Computed values

| compound | symmetry | system | theory | remark | activation energy of diffusion with equilibrium vacancies, Nb-rich [eV] | activation energy of diffusion with equilibrium vacancies, N-rich [eV] |
|---|---|---|---|---|---|---|
| N1 Nb2 | P-31m, trigonal | Ga diffusion via vacancies, Nb-site species + V_Nb pair, chemical-potential range cut off by elemental precipitation or spontaneous vacancies, stability against other compounds not imposed | RPBE on r2SCAN geometries | the same calculation in r2SCAN missed its lab check; diffusion in real samples may be far faster | 5.27 | 4.05 |